Simulation summary

transition-state theory on r²SCAN+rVV10 gives the reaction O-H* + Cu(hfac)2 → O-Cu(hfac)* + Hhfac (Cu(hfac)2 = bis(hexafluoroacetylacetonato)copper) at a full inhibitor layer of (dimethylamino)trimethylsilane (bound by SiMe3(NMe2) + H* → SiC3H9* + C2H7N; 2.8 per nm²) on a-SiO2 with an OH site density of 4.1 sites/nm² (1.45 nm² periodic slab, gas held at 10 Pa) (remark: not checked against measurements; crowded by its periodic images; one patch of a glass that a learned potential made; the slab has a lower form; with estimated vibrations) an Arrhenius activation energy for reaction from the adsorbed state (250 °C) of 2.02 eV, a log10 of the pre-exponential factor for the reaction from the adsorbed state in s⁻¹ at 250 °C of 11.7 and a log10 of the surface reaction rate constant relative to the adsorbed state, k in s⁻¹, T = 250 °C of -7.7. transition-state theory on rev-vdW-DF2//r²SCAN+rVV10 predicts that the reaction [C6H5N]H* + MoO2Cl2 → [C6H5N]MoO2Cl* + HCl at a full inhibitor layer of aniline (bound by aniline → C6H6N* + ½ H2; 3.9 per nm²) on distorted cubic TaN(100), bare (1.54 nm² periodic slab, gas held at 10 Pa) (remark: not checked against measurements; from a constrained structure, not a true saddle; its electronic state is in doubt; the adsorbed precursor is ionized, so this holds only at about one per cell; the ideal slab's distortion is peculiar to this cell; with estimated vibrations) has a log10 of the surface reaction rate constant relative to the adsorbed state, k in s⁻¹, T = 400 °C of -10.3. optB88-vdW//r²SCAN+rVV10 predicts that the reaction O-H* + Hf(NMe2)4 → O-Hf(NMe2)3* + HNMe2 (Hf(NMe2)4 = tetrakis(dimethylamido)hafnium) at a full inhibitor layer of (dimethylamino)dimethyl(3,3,3-trifluoropropyl)silane (bound by SiMe2(C2H4CF3)(NMe2) + H* → SiC5H10F3* + C2H7N; 1.7 per nm²), less one molecule per cell, on a-HfO2 with an OH site density of 6.7 sites/nm² (A = 1.19 nm² per cell) (remark: not checked against measurements; one patch of a glass that a learned potential made) has a ΔE, separated reactants → adsorbed products of -1.39 eV and an energy of the separated products relative to the separated reactants of -2.01 eV. transition-state theory on rev-vdW-DF2//r²SCAN+rVV10 gives the reaction HfCp(NMe2)3 → Hf(C5H5)(NMe2)2* + NMe2* (HfCp(NMe2)3 = (cyclopentadienyl)tris(dimethylamido)hafnium) at a full inhibitor layer of octylphosphonic acid (bound by OctPO3H2 → PC8H18O3* + ½ H2; 5.7 per nm²) on bare Ru(0001) slab (1.57 nm² periodic slab, gas held at 10 Pa) (remark: not checked against measurements; a surface atom is drawn up, over an unknown barrier; from a constrained structure, not a true saddle; with estimated vibrations) a log10 of the surface reaction rate constant relative to the adsorbed state, k in s⁻¹, T = 250 °C of -90.7. r²SCAN+rVV10 gives tricarbonyl(cycloheptatriene)molybdenum adsorbed on a full inhibitor layer of butylphosphonic acid (bound by BuPO3H2 → PC4H10O3* + ½ H2; 5.4 per nm²) on bare W(110) slab (A = 1.48 nm² per cell) a smallest adsorbate–inhibitor H–H separation of 2.23 Å, a z-position of the precursor Mo relative to the top heavy atom of the undisturbed layer of 2.3 Å and a total Bader charge of the adsorbed molecule of -0.26 e. r²SCAN+rVV10 predicts that tricarbonyl(cycloheptatriene)molybdenum adsorbed on a full inhibitor layer of ethanol (bound by EtOH → C2H5O* + ½ H2; 6.7 per nm²) on TiN(100) (clean surface) (A = 1.78 nm² per cell) (remark: its electronic state is in doubt) has a smallest adsorbate–inhibitor H–H separation of 2.22 Å, a z-position of the precursor Mo relative to the top heavy atom of the undisturbed layer of 3.8 Å and a total Bader charge of the adsorbed molecule of -0.02 e. optB88-vdW//r²SCAN+rVV10 predicts that the reaction N-H* + Hf(NMe2)4 → N-Hf(NMe2)3* + HNMe2 (Hf(NMe2)4 = tetrakis(dimethylamido)hafnium) at a full inhibitor layer of phenol (bound by phenol → C6H5O* + H*; 1.7 per nm²), less one molecule per cell, on amorphous Si3N4 with 4.3×10¹⁴ cm⁻² NH2 and 4.3×10¹⁴ cm⁻² NH (A = 1.16 nm² per cell) (remark: not checked against measurements; its edge-sharing tetrahedra may be unusually reactive; one patch of a glass that a learned potential made; the slab has a lower form) has an energy of the transition state with respect to the separated reactants of -0.91 eV, a surface reaction barrier starting from the adsorbed state of 0.41 eV, a transition-state destabilization by the inhibitor (positive if raised), inhibited minus uninhibited surface at their respective best sites of 0.03 eV, a ΔE, separated reactants → adsorbed products of -1.50 eV and an energy of the separated products relative to the separated reactants of -1.30 eV. r²SCAN+rVV10 predicts that the reaction RuCpEt(CO)2 → Ru(C5H5)Et(CO)* + CO* (RuCpEt(CO)2 = dicarbonyl(cyclopentadienyl)(ethyl)ruthenium) at a full inhibitor layer of butanethiol (bound by BuSH → C4H9S* + ½ H2; 6.1 per nm²), less one molecule per cell, on bare Cu(111) slab (A = 1.48 nm² per cell) (remark: not checked against measurements) has an energy of the transition state with respect to the separated reactants of 2.20 eV, a surface reaction barrier starting from the adsorbed state of 2.73 eV, a transition-state destabilization by the inhibitor (positive if raised), inhibited minus uninhibited surface at their respective best sites of 2.92 eV and a ΔE, separated reactants → adsorbed products of 2.05 eV. optB88-vdW//r²SCAN+rVV10 predicts that HfCl4 adsorbed on a full inhibitor layer of butylphosphonic acid (bound by BuPO3H2 → PC4H10O3* + H*; 2.8 per nm²), less one molecule per cell, on Co native oxide surface model: wurtzite CoO(0001), 5.7 OH/nm², all bridging (A = 1.40 nm² per cell) (remark: not checked against measurements; includes a rearrangement of the surface; this method nearly closes the oxide's gap) has an E_ads of the molecule (negative = bound) of -2.98 eV.